Simulation summary

Formula & Space group & Case & Functional & Remark & Tr(Δρ_0)/(3c) (c → 0) [μΩ cm per at.%] \\
\hline
CuAl & C2/m & N_i defect, angle between the a and c axes of 125° & RPBE + defect scattering theory & not checked against measurements & 16.4 \\